DFT results

MgCdZn2S4 (Cm) | r²SCAN+D4 (remark: doubtful: it includes the strain energy of another functional's geometry) | alloy formation enthalpy from the Cm parent compounds CdZnS₂ and MgZnS₂ 1.217 meV per atom